Calculated properties

At the hybrid DFT (HSE06) level, Cu2NiO4Si in P2/m, No. 10 (-1.6% strain applied along the [001] axis) shows a net magnetic moment μ of 0.25 Bohr magnetons per atom.
At the hybrid DFT (HSE06) level, CoMn2Zn in P4mm, No. 99 shows a net magnetic moment μ of 2.67 Bohr magnetons per atom.